Simulation summary

the aqueous cleavage of the Si-Si bond of Si(OH)3-SiH3 (a cluster model of silicon) by HF, 3 further explicit waters, etchant at 1 mol/L, associative path by ωB97M-V/C-PCM//B3LYP-D4 (remark: this method missed its lab check) → ΔG of the reactant complex vs. separated reactants (25 °C) 17.5 kJ mol⁻¹, Gibbs energy change at 25 °C on going from the separated reactants to transition state 1 (Si-F formation accompanied by 2 H transfers) 63.4 kJ mol⁻¹, Gibbs energy of the addition intermediate at 25 °C measured from the isolated reactants 40.4 kJ mol⁻¹, Gibbs energy at 25 °C of the second activated complex (Si–Si bond scission and 3 hydrogen transfers) taking the separated reactants as zero 79.7 kJ mol⁻¹, ΔG(separated reactants → product complex) at 25 °C -120.0 kJ mol⁻¹